formula, space group, functional, magnetic moment [μ_B/atom]
monoclinic Li₂CrS₃, #15, DFT (r2SCAN), 0.33
Ca2EuAsCl3, P4/mmm, r²SCAN+rVV10, 1.00
monoclinic KMn₃FeO₈, #8, r²SCAN+U, 0.00
tetragonal MoCoGa, #107, DFT (r2SCAN), 0.00
monoclinic Y₂WMnSi₂C, #8, DFT (r2SCAN), 0.00
orthorhombic Y₆Co₂Bi, #71, DFT (r2SCAN), 0.00
triclinic CuCoBrCl₃, #1, r²SCAN+U+rVV10, 0.67
rhombohedral PtSc₇Br₁₂, #148, r²SCAN+rVV10, 0.05